Calculated properties

Within r2SCAN meta-GGA, a neutral O vacancy in YCu3Ti4O12 (space group Im-3) is found to have a total magnetic moment difference (cell with one vacancy minus perfect cell) of -2 Bohr magnetons.

Within HSE06, as a correction to r2SCAN+rVV10, the BiInF6 (01-12) surface (space group R-3) (atoms: as cut) is found to have an IP (HSE06) of 10.97 eV and a depth of the HSE06 conduction band minimum below the vacuum level of 5.22 eV.

BaZr2Al2O (space group P4/mmm) was studied in r2SCAN meta-GGA, where its modulus of rigidity equals 49 GPa and its Young modulus equals 120 GPa.

Within r2SCAN meta-GGA, LiCaYMoO6 (space group Pc) is found to have a ρ of 4.75 g cm⁻³, an E_compound − E_competing phases of 44 meV/atom and a crystal binding energy relative to isolated atoms of 5.94 eV/atom.